GaCa2SbO6 (P21/c, #14) by r2SCAN → elastic constant (C46) 6.2 GPa
ZrPd6Ag (P4/mmm) by r2SCAN → elastic constant (C11) 257 GPa, elastic constant (C12) 92.9 GPa, elastic constant (C13) 155 GPa, elastic constant (C33) 213 GPa, elastic constant (C44) 88.1 GPa, elastic constant (C66) 28.5 GPa